DFT results

formula & symmetry & theory & ΔE$_{f}$ [eV atom⁻¹] & experiment \\
\hline
K2ZnSiO4 & Pc & r2SCAN & -2.33 & - \\
CrMnGaC & No. 160 & PBE & -0.12 & - \\
Y$_{2}$CrO$_{4}$ & No. 139 & r²SCAN+U & -3.30 & - \\
MnRhGe & No. 46 & PBE & -0.34 & - \\
NaSbSe$_{2}$ & No. 14 & r2SCAN & -0.74 & - \\
Sn2GeN4 & Fd-3m & r2SCAN & 0.11 & - \\
NiCoF$_{6}$ & No. 2 & r²SCAN+U & -1.99 & - \\
Ba$_{3}$Au & No. 148 & r2SCAN & -0.42 & - \\
cementite (triiron carbide) & No. 62 & r2SCAN & 0.16 & formation enthalpy = 5 kcal/mol (298 K) \\
Li$_{4}$Ba$_{3}$As$_{4}$ & No. 71 & PBE & -0.95 & - \\
CsMn$_{2}$PO & No. 107 & r²SCAN+rVV10 & -1.10 & - \\
cadmium tellurite & No. 62 & r²SCAN+rVV10 & -1.28 & CdTeO3 (amorphous): formation enthalpy = -618 kJ/mol \\